Q: What does rev-vdW-DF2 give for an adsorbed H atom on Si-terminated tetragonal WSi₂(112) in the presence of preadsorbed F (7.2 atoms nm⁻²) (slab cell with a surface area of 1.24 nm²) (remark: the surface itself rearranges; may include a further rebuilding of the surface)?
A: The minimum adsorbate–surface H–W distance is 1.75 Å.